Crystal  Space group  Case  Functional  Remark  Total magnetization of the cell [μB]  Largest local magnetic moment (spin contribution) [μB]
Al₂SeS  R3m  V(Al)× center (site 1 of 4), 32-atom cell  r2SCAN+rVV10  doubtful: the moment doesn't fit the electron count, so bands are partly filled on this k-mesh  0.556  0.033
Ga₂SeS  -  V(Ga)× center (next to 1 Ga and 3 Se) in a sheet, 36-atom cell  LDA  doubtful  0.480  0.041
4H-SiC  P63mc  N substituting for C (site 2 of 2), 1 in 16  PBE  doubtful  0.172  0.010
GeSi₃  P3m1  P(Si) center (site 5 of 9), 1 in 27  PBEsol  doubtful  0.000  0.000
α-manganese sulphate  -  N(O) center (3-fold site), 12.5% N  PBE  -  9  4.087
rhombohedral lanthanum aluminum oxide  -  N(O) center, 16.7% N  r2SCAN+D4  -  1  0.551
tausonite (strontium titanium oxide)  -  V(Ti)× center, 40-atom cell  PBE  doubtful: the moment doesn't fit the electron count, so bands are partly filled on this k-mesh  3.332  0.351
MoS₂ (molybdenum(IV) sulfide)  -  Mo(S)× center in a sheet, 36-atom cell  AM05  -  2  1.783
ScTeCl  -  Si(Sc) center in a sheet, under +1% of biaxial strain in its plane, 25% Si  PBE  doubtful: the moment doesn't fit the electron count, so bands are partly filled on this k-mesh  0.875  0.193
Y₂TaNbO₈  C2  V(Nb)× center, 48-atom cell  PBEsol  -  5  1.082
alpha-lithium nitridoborate  -  zinc incorporated on the boron sublattice, 1 in 4  vdW-DF  doubtful: the moment doesn't fit the electron count, so bands are partly filled on this k-mesh  0.873  0.306
wurtzite magnesium telluride  P6₃mc  As(Te) center, 1 in 18  PBE  doubtful  0.312  0.125
MgIn₂S₄ (magnesium thioindate)  I4₁/amd  As(S) center, 1 in 16  PBEsol  doubtful  0.223  0.047
LiAuS  Fddd  Cd substituting for Li, 1 in 8  r²SCAN  doubtful: the moment doesn't fit the electron count, so bands are partly filled on this k-mesh  0.778  0.135
CsAlO₂ (caesium aluminate)  Fd3̄m  Alᵢ× center, 32-atom cell  PW91  -  1  0.134
t-zirconium oxide  -  N(O) center, 1 in 16  HSE06@PBE  -  1  0.259